Calculated properties

Formula	Symmetry	Case	Method	Remark	Result
Pt₂Sn₂SSe₇	P3m1	-	PBEsol	-	density of states within about 0.4 eV of the Fermi level 0.174 states/eV per atom
Ge₃Sn	P6₃mc	-	PBE	-	volume 27.1 Å³/atom
PdPt₂Co₃	P4/mmm	-	PBE	-	density of states within about 0.2 eV of the Fermi level 1.098 states/eV per atom; spin polarisation near the Fermi level -68.05 %; largest spin moment on one atom 1.899 μB
Li2ZnOSe	P4/mmm	-	MACE-MPA-0 (machine-learned potential)	-	elastic constant C44 50.20 GPa
CdHg3I8	P-42m	-	PET-OMat-S+D3(BJ) (machine-learned potential)	without LO-TO splitting	highest zone-center phonon 154 cm-1
zinc sulphate	F-43m	-	PBEsol	-	shear modulus (Hill average) 8.30 GPa; Young's modulus (Hill average) 24.06 GPa; elastic constant C11 83.80 GPa; elastic constant C12 75.65 GPa; elastic constant C44 13.31 GPa
Ag₂Sb₂S₃Te₃	Cm	-	PBE+D3(BJ)	-	computed band gap 0.00 eV
Al₃NiCoRu	P4mm	-	SCAN	doubtful: it includes the strain energy of another functional's geometry	formation energy -0.76 eV/atom
CoPdFe	P-3m1	-	MACE-MPA-0 (machine-learned potential)	-	lowest optical phonon at the zone centre (negative if imaginary) 51.03 cm⁻¹
WSnO₅	Pm	-	PBEsol	-	formation energy -1.85 eV/atom
ZrNbN2	P4/mmm	+1% biaxial strain in the (001) plane, other dimensions held	r2SCAN+rVV10	-	density of states within about 0.2 eV of the Fermi level 0.444 states/eV per atom
BiScSe₂Te	R3m	-	r2SCAN+rVV10	-	electron effective mass 0.71 m_e